First-principles data

tetragonal CuCd2InS4 (101) (space group I-4, no. 82)
functional: r2SCAN+rVV10
γ_surf: 0.79 J/m²

Na2PbNiO4 (space group P2/m)
functional: r2SCAN+U
magnetic moment: 0.00 μB/atom

orthorhombic V2O5 (space group Pnma, no. 62)
functional: r2SCAN+D4
magnetic moment: 0.00 μB/atom

MnFe2CoAl4 (space group P4/mmm), (110) surface
functional: r²SCAN
WF: 4.65 eV

rhombohedral ordered Ge0.5Si0.5As (space group R3m, no. 160)
functional: r2SCAN+rVV10
E_form: -0.06 eV/atom

tetragonal Ti2V2W2Zn (space group P4/mmm, no. 123)
functional: r²SCAN
maximum magnetic moment on an individual atom: 0.55 Bohr magnetons
volume magnetization μ0M: 0.00 T
abs(P(EF)): 0.00 %
energetic preference for ferromagnetism over the lowest-lying alternative ordering: -4.7 meV per magnetic atom

(C2H6)(CH4)(HCl)2(PCl2F) (space group P1), (021) surface
functional: r2SCAN+rVV10
γ_surf: 0.08 J/m²

Mg7Si2B10 (space group Pmn21)
functional: r²SCAN
elastic shear modulus: 81 GPa
Young's modulus: 198 GPa

HfTiO4 (space group P-1)
functional: r²SCAN
κ_lat along the a axis at 300 K from the phonon Boltzmann equation in r2SCAN: 5.72 W/mK
r2SCAN lattice thermal conductivity κL in the b direction at 300 K from the phonon Boltzmann equation: 6.01 W/mK
κph ∥ c (300 K, BTE, r2SCAN): 4.34 W/mK
mean free path above which phonons carry half of the heat at 300 K (Boltzmann transport, r²SCAN): 25.0 nm
lattice contribution to the thermal conductivity at 300 K (directional average, single isotope per element, r2SCAN + BTE): 5.40 W/mK
Γ_4ph/Γ_total of heat-carrying phonons at 300 K (r2SCAN, BTE): 4.3 %

LiZnGeTaN4 (space group I-4), gap: HSE06, wavelength: 589, thickness: 500
functional: r2SCAN with independent particles and HSE06's gap, where absorption reaches 1 per μm
remark: by direct transitions alone, 0.22 eV above the indirect gap
absorption onset (α = 1 μm⁻¹): 4.01 eV

wurtzite CdS (space group P6_3mc, no. 186)
functional: HISS
calculated Eg (HISS): 2.70 eV
calculated difference between the lowest direct and fundamental band gaps (E_dir − Eg) in HISS: 0.00 eV
expt.: band gap 2.4 eV (bulk)

rhombohedral MoOs3Si4 (space group R3, no. 146)
functional: r²SCAN
density: 11.97 g/cm^3
energy above the lowest-energy combination of other phases: 48 meV/atom
atomisation energy per atom: 6.43 eV/atom
DOS at the Fermi level: 0.57 per eV per atom

Co4Ni8Ga (space group C2/m)
functional: r²SCAN
maximum magnetic moment on an individual atom: 2.00 Bohr magnetons
volume magnetization μ0M: 1.01 T
abs(P(EF)): 60 %
energetic preference for ferromagnetism over the lowest-lying alternative ordering: 31 meV per magnetic atom

trigonal Ge2Br (space group P-3m1, no. 164)
functional: rev-vdW-DF2
density: 4.46 g/cm^3
energy above the lowest-energy combination of other phases: 64 meV/atom

rhombohedral KIn2Sb2 (01-12) (space group R-3m, no. 166)
functional: r2SCAN+rVV10
WF: 3.20 eV

cubic Ti3ZnN (space group Pm-3m, no. 221)
functional: PBEsol
E_form: -0.98 eV/atom

monoclinic Pd3Pt5Se8 (space group Pm, no. 6)
functional: HSE06
E_form: -0.49 eV/atom

hexagonal Li4SiB2 (space group P-6m2, no. 187)
functional: r2SCAN, for the best-conducting or the mean polarisation
remark: above a zero of ε1 at 0.71 eV that is too damped to count
energy of the first plasmon for the polarisation of highest conductivity or averaged over polarisations: 7.47 eV

tetragonal ordered MgTe0.75Se0.25 (space group P-4m2, no. 115)
functional: ensemble Monte Carlo (on r2SCAN's valleys corrected by HSE06)
electron drift velocity reduction from E_peak to 2E_peak: 22 %
maximum of the electron velocity–field curve: 1.44 10⁷ cm/s
E-field to attain 90% of max. electron velocity: 62 kV/cm
Monte Carlo electron mobility along the field: 340 cm2/V·s
field Ep at the maximum of the electron velocity-field characteristic: 86 kV/cm
mean electron energy ⟨E⟩ (F = 100 kV/cm): 0.305 eV

Ba2GaAl3S8 (space group Pm)
functional: r²SCAN
atomic volume: 25.8 Å³ per atom

orthorhombic Bi3TiO7 (space group C222_1, no. 20)
functional: r2SCAN, from the optical spectrum
Drude plasma frequency: 1.42 eV

cubic CoBe4Si (space group F-43m, no. 216)
functional: r²SCAN
density: 4.08 g/cm^3
energy above the lowest-energy combination of other phases: 27 meV/atom
atomisation energy per atom: 4.24 eV/atom
DOS at the Fermi level: 0.27 per eV per atom

tetragonal Ru4AlSi3 (110) (space group P4/mmm, no. 123)
functional: r²SCAN
γ_surf: 2.09 J/m²

rhombohedral Ni2O(O2) (space group R-3m, no. 166)
functional: r2SCAN+U
atomic volume: 9.3 Å³ per atom

orthorhombic RhCuSi (space group Pnma, no. 62)
functional: r²SCAN
elastic shear modulus: 50 GPa
Young's modulus: 138 GPa

rhombohedral Nb6N7 (space group R-3, no. 148)
functional: PBEsol
density: 7.67 g/cm^3
energy above the lowest-energy combination of other phases: 62 meV/atom
DOS at the Fermi level: 0.29 per eV per atom

rhombohedral LiB (space group R-3m, no. 166)
functional: r²SCAN
density: 1.28 g/cm^3
atomisation energy per atom: 4.07 eV/atom
DOS at the Fermi level: 0.156 per eV per atom

orthorhombic Bi4WO8Te (space group Pnc2, no. 30)
functional: Meep, on r2SCAN with the gap of HSE06
WGP extinction ratio at 248 nm: 45.5 dB
wire-grid polarizer transmittance at 248 nm: 41 %

PbInSeI (space group R3m)
functional: HSE06
calculated smallest direct band-gap energy Eg,dir: 0.82 eV
calculated E_gap with SO coupling: 0.30 eV

tetragonal TaW (110) (space group P4/nmm, no. 129)
functional: r²SCAN
WF: 4.79 eV

orthorhombic CrVO2(OH)2 (011) (space group Pmn2_1, no. 31)
functional: r2SCAN+rVV10
remark: may be polar
γ_surf: 1.43 J/m²

Li2BeSnTe4 (space group I-4), (312) surface
functional: r2SCAN+rVV10
γ_surf: 0.49 J/m²